DFT results

## ZrNi/ZnO(10-10) contact
r2SCAN results
interface energy: -2.00 J/m²

## β-Ga2O3/β-Al0.75Ga1.25O3 heterostructure, coherently strained to (001)-oriented β-Al0.75Ga1.25O3
a dielectric-dependent hybrid + spin-orbit coupling results
electron barrier from the first layer into the second: 0.687 eV
calculated first layer's gap: 5.210 eV
calculated second layer's gap: 5.937 eV

## Ir2P(100)/HfS3(001) junction
r2SCAN+rVV10 results
remark: this method failed a lab check: work of separation
work of separation: 1.86 J/m²

## W(111) contact to 1L MoTe2
r2SCAN+rVV10 results
unrelaxed work of separation: 1.670 J/m²
spacing: 2.161 Å
work function of the contact: 4.200 eV
change of vacuum level on adding the sheet: 0.036 eV

## I4/mmm K2MgH4(001) on Pmc21 InGaN2(100) [wurtzite (11-20)]
r2SCAN+rVV10 results
work of separation: 1.16 J/m²
shortest distance across: 2.17 Å
interface dipole: -3.68 eV

## vertical SnS2/TiNBr heterostructure of monolayers
r2SCAN+rVV10 with HSE06 band edges results
remark: this method failed a lab check: barrier for holes
hole barrier from the lower sheet into the upper: 0.437 eV

## RuO2/Ge(001) contact
r2SCAN results
interface energy: -1.10 J/m²

## P63/mmc WSe2(0001) on Cmcm InI(010)
r2SCAN+rVV10 with HSE06 band edges results
valence offset (film less substrate): -0.38 eV
conduction offset (film less substrate): -0.38 eV

## Ag(001)–rhombohedral perovskite-structured LaAlO3(11−20) interface
r2SCAN+rVV10 results
remark: this method failed a lab check: a work of adhesion's change between two substrates
work of separation: 0.86 J/m²
work of adhesion (at most twice the metal's surface energy): 0.86 J/m²
contact angle: 110 degrees

## LaH2(111)/Pd3P2S8(0001) junction
r2SCAN+rVV10 results
remark: this method failed a lab check: work of separation
work of separation: 0.64 J/m²

## NbP(001) on an In2S3(001) substrate
r2SCAN+rVV10 with HSE06 band edges results
remark: this method failed a lab check: a barrier's change between two metals on one substrate
electron barrier: 0.11 eV
hole barrier: 1.82 eV

## PbSn0.75Ti0.25O3/SrZr0.25Sn0.75O3 heterostructure, coherently strained to (001)-oriented PrScO3
a dielectric-dependent hybrid + spin-orbit coupling results
remark: this method failed a lab check: barrier for electrons
electron barrier from the first layer into the second: 0.859 eV